(10-10) PdNiF6 surface (No. 148), 4.3 Å film; MACE-MPA-0 (machine-learned potential); surface energy: 0.53 J/m2
Ti6NiAg3Al2 (I4mm); PBEsol; transverse speed of sound in a polycrystal: 2.850 km/s; elastic Debye temperature: 380.6 K
Mg2LaZn3 (No. 191), substitutional Ni on the Zn site (Ni_Zn), 1 in 18; HSE06 (remark: doubtful); substitution energy: 0.32 eV
TaNbMo2 (Cmm2), (010) surface, 6.9 Å film; r2SCAN; density of states within about 0.2 eV of the Fermi level: 0.943 states/eV per atom